YLi2KI6 [R3] by r²SCAN+rVV10 => atomic volume 36.8 Å³/atom